Simulation summary

- AcCoO3 (Pm-3m): DFT (r2SCAN) first-step O2 uptake by mass 4.0 %
- HgAs2S4 (P21/c): DFT (r2SCAN) first-step O2 uptake by mass 10.0 %
- ordered MoTe1.5Se0.5 (P3m1): r²SCAN+rVV10 first-step O2 uptake by mass 7.3 %